Task: estimate the PBEsol on r2SCAN geometries result for dissolved Au in V2N in P-31m (rich limits set by the pure elements or spontaneous vacancies, ignoring other compounds) (remark: the same calculation in r2SCAN missed its lab check; this route is in doubt).
Answer: activation energy for V-vacancy-mediated diffusion at equilibrium under V-rich conditions, referenced to the most stable site 5.24 eV and activation energy for V-vacancy-mediated diffusion at equilibrium under N-rich conditions, referenced to the most stable site 3.55 eV

Task: estimate the hybrid DFT (HSE06) result for a beryllium-on-gallium substitution next to a zinc-on-gallium substitution in GaN (total magnetization (μB): 1 for q = +1, 0 for q = 0) (remark: one charge is never the lowest (negative U); from an extrapolated curve; such barriers missed their lab check, and real ones can be far lower).
Answer: ΔEb for e⁻ capture (Marcus), initial charge state +1 0.53 eV, classical h⁺ capture barrier (CCD curve crossing, q_initial = 0) 0.05 eV and nonradiative hole capture barrier in the Marcus approximation, charge state 0 before capture 0.05 eV

Q: What does r2SCAN on HSE06 geometries give for a bismuth-on-silicon substitution in β-Si3N4 (charge -2, spin 1/2, about Cs symmetry, nucleus: Si with 4 N at 1.67 to 1.78 Å, 3.46 Å from the atom with the most spin, mean of 2 alike) (remark: the isotropic part lacks core polarization)?
A: The A_iso(²⁹Si) is 1.17 MHz and the axial component b of the ²⁹Si hyperfine tensor (A∥ = a + 2b) is -1.25 MHz.

Q: What does DFT (r2SCAN) give for a silver-on-zinc substitution next to a zinc vacancy defect in ZnO (total magnetization (μB): 0 for q = -1, 1 for q = -2) (remark: such values missed their lab check)?
A: The E(q = -1, Req of q = -2) − E(q = -1, Req of q = -1) is 0.37 eV, the electron–phonon coupling strength (Huang–Rhys factor) in charge state -1, from the geometry of charge state -2 is 12, the effective mode energy in charge state -1, one-dimensional -1/-2 configuration coordinate is 18 meV, the E(q = -2, Req of q = -1) − E(q = -2, Req of q = -2) is 0.43 eV, the electron–phonon coupling strength (Huang–Rhys factor) in charge state -2, from the geometry of charge state -1 is 15 and the effective mode energy in charge state -2, one-dimensional -1/-2 configuration coordinate is 19 meV.

Q: What does hybrid DFT (HSE06) give for an O vacancy near the interface of monoclinic HfO2(001) on amorphous SiO2 (2.2 Å into the amorphous SiO2 from interface 1, total charge 0, reaction: among the atoms of Si-Si + HCl, a step that breaks Si-Si and Cl-H and forms Hf-Cl, Hf-O, Si-Cl, Si-O and Si-H) (remark: one path at one site in one model; not checked against measurements)?
A: The formation energy of the initial state from the neutral site and gas-phase HCl is 0.00 eV and the EFS − E(site⁰) − E(HCl, gas) is -2.16 eV.

Q: What does r2SCAN+rVV10//rev-vdW-DF2 give for F(ads) on Al3Ta(110) (Al termination, C2H5 precoverage 2.9 nm⁻²) (periodic surface cell of 1.4 square nanometres) (remark: the same calculation in rev-vdW-DF2 missed its lab check on clean surfaces)?
A: The adsorption energy E_ads (negative = bound) is -5.26 eV and the change in adsorption energy relative to the clean surface (positive = weaker binding) is 0.16 eV.

Task: estimate the PBEsol ΔSCF on r2SCAN+rVV10 geometries result for a C atom (in C5H7O2; bonded to O and 2 C; one of 2 alike) of reacted acetylacetone (enol) (split into C5H7O2 (on Y) and H (on O)) on hydroxylated (111)-oriented slab of bixbyite Y2O3 with 3.1 bridged OH groups per nm² (at a coverage of 0.52/nm²) (remark: not checked against measurements; other products may be lower; less sure, as electrons probably drifted into a level that the hole pulls down).
Answer: C 1s XPS binding-energy shift w.r.t. C bonded to O and 2 C in gas-phase 2,4-pentanedione (Hacac), bond lengths C-O 1.25 Å and C-C 1.43 to 1.50 Å -1.74 eV

Task: estimate the rev-vdW-DF2 result for CH3CH2CH2* dissociation to CH3CHCH2* + H* at the (100) surface of rhodium (remark: not checked against measurements).
Answer: reaction energy with each species adsorbed separately -0.49 eV

Task: estimate the HSE06 on r2SCAN geometries result for an O atom (bonded to 3 In; 2.58 Å from the defect) at an O vacancy with one H 4.0 Å away (charge -1; as H on metal; the missing O was bonded to 1 In, 1 Ga and 1 Zn; the metals nearest to the vacant site are Ga at 1.4 Å, In at 1.7 Å, Zn at 2.2 Å, Zn at 3.3 Å and In at 3.5 Å) in amorphous InGaZnO4 (remark: such values missed their lab check; a learned potential made the glass; metals trap two of the electrons, and in HSE06 such forms are almost never as stable as charge +1).
Answer: nuclear quadrupole coupling constant C_Q of ¹⁷O 5.63 MHz

Q: What does PBEsol on rescaled r2SCAN geometries give for a free-standing 0.58 nm diameter [110] nanowire of Nb3Al in Pm-3n, no. 223 (11 atoms/cell, cell formula Al3Nb8) (remark: partly reconstructed from the ideal cut; functionals differ widely on its moments)?
A: The maximum atomic magnetic moment is 0.07 Bohr magnetons, the algebraically smallest magnetic moment on any atom (largest moment defined as positive) is 0.00 Bohr magnetons and the summed site magnetic moments Σm_i per 11-atom cell is 0.16 Bohr magnetons.

Q: What does hybrid DFT (HSE06) give for interstitial hydrogen near the interface of SiO2 with Si0.75Ge0.25(001) pseudomorphically strained to Si (0.9 Å into the amorphous SiO2 from interface 2, bonded to 1 O at charge +1, bonded to 1 Si at charge -1, Fermi level at the VBM of Si0.75Ge0.25, against H2 molecules) (remark: one site in one model; a lower state of another sort isn't counted; not checked against measurements)?
A: The defect formation energy in charge state -1 is 2.00 eV.

Q: What does hybrid DFT (HSE06) give for a magnesium-on-gallium substitution next to an arsenic vacancy defect in GaAs (lowest-energy structure taken separately for each charge)?
A: The ΔE_form at ε_vol = -1.5% (hydrostatic), q = -1, EF at VBM is -124 meV, the change in defect formation energy at -2% biaxial strain in the (001) plane, most favorable orientation, charge state -1, Fermi level at the VBM is -476 meV and the ΔE_form (-1% strain, uniaxial stress ∥ [110], q = -1, EF at VBM, most stable orientation) is -164 meV.

Q: What does DFT (r2SCAN) give for cleavage through a sheet of Cr on Ir sites in the (111) plane of Ir in Fm-3m, no. 225 (Cr areal density 3.91 nm⁻², i.e. 1 per 4 in-plane primitive cells, uncharged cell, interlayer spacing 2.22 Å at the cut) (remark: not checked against measurements; r2SCAN probably overstates the clean faces' magnetism)?
A: The rigid ΔW_sep per Cr atom (doped minus pure crystal) is 0.33 eV, the theoretical cohesive strength for rigid-block separation is 42.4 GPa and the relative change in cohesive strength (peak traction) vs. the pure crystal is -0.2 %.

Q: What does hybrid DFT (HSE06) give for a fluorine-on-oxygen substitution next to an oxygen vacancy defect in o-HfO2 in Pca21, no. 29 (charge 0, spin 1/2, on the O site with 3 Hf at a mean 2.10 Å and the O site with 4 Hf at a mean 2.18 Å, about C1 symmetry, nucleus: Hf with 6 O at 2.09 to 2.23 Å, 3.33 Å from the atom with the most spin) (remark: the electron may be partly the host's own)?
A: The atomic spin population (Voronoi partitioning) is 0.154 electrons, the spin-up minus spin-down p occupation in the atom's PAW sphere is 0.002 electrons and the d-orbital spin population in the atom's PAW sphere is 0.100 electrons.

Task: estimate the hybrid DFT (HSE06) result for an interstitial oxygen atom in orthorhombic Sb2Se3 (remark: a lower state may be missing; this method missed its lab check).
Answer: transition level ε(0/2+) measured from the VBM 0.38 eV, transition level ε(0/2+) measured down from the CBM 1.06 eV, transition level ε(2-/0) measured from the VBM 0.62 eV and transition level ε(2-/0) measured down from the CBM 0.82 eV

Task: estimate the r2SCAN+rVV10 result for the reaction Ge-Se + NH3 → Ge-NH2 + H-Se of one molecule with one Ge-Se bond in a-GeSe2 (search over bonds of this kind, lowest result) (remark: barely checked against measurements; a learned potential made the glass; probably about 0.2 eV too low, to judge by coupled cluster on molecules; a higher saddle may lie on the way).
Answer: TS energy (relative to the isolated molecule and bare glass) 0.27 eV

Task: estimate the DD-r2SCAN result for an iridium-on-titanium substitution in tetragonal SrTiO3 (total magnetization (μB): 3 for q = +2, 2 for q = +1) (remark: the carrier changes its orbital on the way; depends on the cell's size; may include a distortion of the host itself; from an extrapolated curve; such barriers missed their lab check, and real ones can be far lower).
Answer: classical thermal barrier for electron capture from the 1D configuration-coordinate model, starting charge state +2 0.53 eV

Task: estimate the hybrid DFT (HSE06) result for N on Si's site near the interface of pseudomorphic Si0.75Ge0.25 on Si(001) (distance from interface 1 into Si0.75Ge0.25 = 2.4 Å, 4 bonds to Si) (remark: one site in one model; this method missed its lab check; includes rebonding).
Answer: ET,vert(+1→0) − EV(Si0.75Ge0.25) 0.48 eV, reorganization energy in the final charge state, q = +1 → 0 0.32 eV and configuration coordinate displacement ΔQ for the +1/0 transition 5.4 amu^½ Å

Task: estimate the r2SCAN ΔSCF on r2SCAN+rVV10 geometries result for a surface O atom (bonded to H and Zr, and to Ta of the adsorbate; donating an H bond to O; 0.9 Å above the adsorbate-free surface's top heavy atom) beside reacted Ta(NMe2)5 (turned into C10H31N5Ta (with H from the slab, on O)) on (-111)-oriented monoclinic ZrO2 after surface hydroxylation (4.5 × 10¹⁴ OH/cm² in bridging sites) (at a coverage of 0.75/nm²) (remark: its lab check passed, but had no case like this; other products may be lower).
Answer: O 1s core ionization energy (relative to the vacuum level of the surface with no adsorbate, calibrated using one experimental peak) 535.74 eV, XPS chemical shift of O 1s from the substrate component 1.08 eV, O 1s XPS shift due to initial-state effects, measured from the substrate's own peak 0.28 eV and final-state (screening) contribution to the O 1s binding energy shift from the substrate line 0.80 eV

Q: What does CCSD(T)//ωB97X-D3(BJ) give for gas-phase protolytic ligand exchange between ZrCl4 and (CH3)2NNH2 forming Zr(CH3N(CH3)NH)Cl3 and HCl (remark: the same calculation in ωB97M-V missed its lab check on activation energies; its basis overbinds saddles with such heavy atoms, so the barrier is probably too low)?
A: The activation enthalpy ΔH‡ at 298 K for the singlet pathway from isolated reactants is -0.8 kJ mol⁻¹.

Task: estimate the DFT-PBEsol result for antisite disorder in CoSi2 in Fm-3m, no. 225 (LRO parameter η = 0.50 (η = 1 perfectly ordered, η = 0 random), spins initialized parallel) (remark: the lattice partly rebuilt itself on relaxing; a cell changed shape, which a film might not allow; not fully relaxed).
Answer: g(EF), electronic density of states per atom at the Fermi level 0.43 states/(eV atom) and ΔE per atom with respect to the ideal crystal 0.305 eV atom⁻¹

Q: What does ωB97M-V//ωB97X-D3(BJ) give for gaseous Te(tBu)Cl (name: (tert-butyl)chlorotellurium)?
A: The tellurium 5p content of the orbital containing the added electron in the relaxed negative ion is 69 %, the chlorine 3p content of the orbital containing the added electron in the relaxed negative ion is 25 % and the r.m.s. radius of the attached electron's orbital in the geometry-optimised anion is 2.1 Å.

Q: What does CCSD(T)//ωB97X-D3(BJ) give for dissociative electron attachment to gas-phase GeF4(NH3) giving GeF3(NH3)⁻ (a weakly bound complex of fragments) + F (remark: not checked against measurements)?
A: The 0 K thermochemical threshold energy is 2.00 eV.

Task: estimate the spin-polarized r2SCAN+rVV10 on geometries relaxed without spin result for a shorted FeCAP made of (001)-oriented Pca21 ZrO2 and (111)-oriented, titanium-terminated TiN electrodes (8 cation planes thick, rock-salt TiN strained to fit the film, abrupt single-domain model, polarization counted from cubic fluorite, with 1/2 O removed and 1/2 F added for each outermost cation at its top interface, polarized toward the top interface) (remark: the same calculation in HSE06 missed its lab check).
Answer: φBn at the interface where P points from the electrode into the film 0.85 eV, n-type Schottky barrier with polarisation pointing towards the interface 0.69 eV, hole SBH at the interface on the tail side of the polarization vector 3.59 eV and hole SBH at the interface on the head side of the polarization vector 3.75 eV